Computed values

reaction Rh(C2H4)2(Cp)* → Rh(C2H4)(Cp)* + C2H4* on Rh(111) | harmonic transition-state theory on rev-vdW-DF2 (remark: this method missed its lab check on barriers; a lower path, on which other bonds change too, may exist) | base-10 logarithm of the forward reaction rate constant in s⁻¹ at 200 °C: -2.8 | base-10 logarithm of the forward reaction rate constant in s⁻¹ at 300 °C: 0.0 | base-10 logarithm of the forward reaction rate constant in s⁻¹ at 400 °C: 2.0 | log10 of the reverse rate constant in s⁻¹ at 300 °C, per site at unit coverages: -14.6 | log10 of the reactive sticking coefficient at 300 °C: -5.2
Ge-Si bond breaking by F⁻(aq) in SiGe modeled as a GeH(GeH3)(SiH3)-SiH3 cluster, direct mechanism with no adduct intermediate, 3 additional explicit waters, etchant concentration 1 mol/L | r2SCAN-D4/SMD//B3LYP-D4 (remark: this method missed its lab check; no saddle was found, so a constrained structure stands in for it) | Gibbs free energy change from the isolated reactants to the first transition state, where the germanium–fluorine bond forms and the germanium–silicon bond breaks, at 25 °C: 175.3 kJ/mol | G_rel(TS2) at 25 °C (Ge–O bond making, isolated reactants = 0): 181.3 kJ/mol
N-doped Σ5 (310)[001] symmetric tilt grain boundary in bcc Mo, interstitial solute, areal density 6.37 nm⁻² | r2SCAN + Landauer transport (remark: this method missed its lab check on pure metals' clean boundaries) | excess specific resistance relative to the clean boundary: 0.385 fΩ m² | AR: 1.05 fΩ m² | mean electron reflectance: 56.4 % | area-normalized Landauer conductance: 0.5361 ×10¹⁵ S/m²
the aqueous cleavage of the Ta-N bond of TaO(OH)2-NHTaO(OH)2 (a cluster model of the oxidised surface of a nitride of Ta) by HO2⁻ (keeping its O-O bond), 3 further explicit waters, etchant at 1 mol/L, a path on which the metal first binds the new group | PBE0-D3(BJ)/SMD//B3LYP-D4 (remark: this method missed its lab check; a lower path may exist; the metal has fewer neighbors than in many solids, so may react far more easily than its film; the metal may hold too few waters; ωB97M-V's barriers on metals are below measured ones; forms with a further bridge, which can be much lower, were left out) | free energy of activation ΔG_act (25 °C, max. rise from reactants or any prior minimum, even off-path): 56.7 kJ/mol | lg(k/s⁻¹) per bond from Eyring theory at 25 °C and c(etchant) = 1 mol/L: 2.9
[Zn(NO3)(H2O)5]+ in aqueous media, octahedral, singlet, ligand bound by 1 O; ligand, in any protonation state: nitrate | B3LYP-D4/C-PCM with no outer waters | max. harmonic vib. freq.: 3825 cm^-1
Ti(NH2)(HI) adsorbed on N/Ti-terminated TiN(100) | r2SCAN+rVV10//rev-vdW-DF2 (remark: the same calculation in rev-vdW-DF2 missed its lab check; some starts fell apart, so it may be short-lived) | ΔE_form (ref. Ti(s), HI(g), NH3(g), H2(g)): -0.77 eV
gas-phase reaction SiCl3(CH2CH2CH3) + Si(OOH)(OSiH3)3 → Si(OSiH3)3(OOSiCl2(CH2CH2CH3)) + HCl, second reactant: a molecular model of a hydroperoxide; surface modeled: silica | PW6B95-D3(BJ)//ωB97X-D3(BJ) (remark: not checked against measurements) | Δ_rH(298 K): -15.4 kJ/mol
NaCl-type GaN with 25% Mg and 25% Si substitution on the cation sublattice, 0 GPa, Ga24Mg12Si12N48 quasirandom supercell, single configuration | DFT-PBEsol (remark: not checked against measurements) | cell length a: 4.177 Å
amorphous InGaZnO4 (cooled at 3 K/ps), In atom (bonded to 5 O; 3.11 Å from the defect) at interstitial H (charge -1; as H on metal; nearest metals Zn at 1.6 Å, Zn at 1.8 Å, Ga at 2.8 Å, Ga at 3.0 Å and In at 3.1 Å) | HSE06 on r2SCAN geometries (remark: such values missed their lab check, which had only other elements; a learned potential made the glass; usually not the lowest form at this charge; the sign means little, as η is near 1) | ¹¹⁵In C_Q: -234 MHz
gas-phase dissociation SnCl2(PMe3)⁺ → SnCl2 + PMe3⁺ | ωB97M-V//ωB97X-D3(BJ) (remark: not checked against measurements) | dissociation energy D_0: 0.93 eV
ferroelectric LiTaO3, As at an interstitial site (As_i) | DFT-r2SCAN (remark: the guest may have taken a host atom's site) | arsenic Bader net charge at a total defect charge of +3: 1.81 e | arsenic Bader net charge at a total defect charge of +1: 0.86 e
phosphosilicate glass with one P to eight Si (modelled as Si32P4O74), reaction P-O + NH3 → P-NH2 + H-O of one molecule with one P-O bond, at one 1.58 Å bond picked for a low product, with the attacked P bonded to 4 O, and the leaving O to 1 P and 1 Si at an angle of 147° to the bond | r2SCAN+rVV10 (remark: barely checked against measurements; the glass is a bond-switching model; probably about 0.2 eV too low, to judge by coupled cluster on molecules; the highest of 2 saddles; the H passes by way of another atom; a higher saddle may lie on the way) | ΔE‡ (relative to the separated gas molecule and glass): 1.09 eV